With r²SCAN+U, we obtain for orthorhombic CoCu2GdRa2O7 in Pmmm an effective mass of electrons of 0.76 m_e. With r²SCAN+rVV10, we obtain for triclinic C12H24N6O6S4 in P-1 an effective mass of electrons of 4.30 m_e. Calculations on monoclinic lead cadmium neptunium oxide Pb2CdNpO6 in P21/c with DFT (r2SCAN) yield an effective mass of electrons of 9.40 m_e. Calculations on triclinic C10H20O4 in P-1 with r²SCAN+rVV10 yield an effective mass of electrons of 1.80 m_e. With DFT (r2SCAN), we obtain for tetragonal BeNa2SiS4 in I-4 an effective mass of electrons of 0.68 m_e. With DFT (r2SCAN), we obtain for cubic sodium silver sulfide NaAg3S2 in Fd-3m an effective mass of electrons of 0.29 m_e. Calculations on tetragonal barium gallium aluminum telluride BaGaAlTe4 in P4/nbm with r²SCAN+rVV10 yield an effective mass of electrons of 0.28 m_e. With DFT (r2SCAN), we obtain for LiCr2PaO8 in I-4m2 an effective mass of electrons of 3.20 m_e.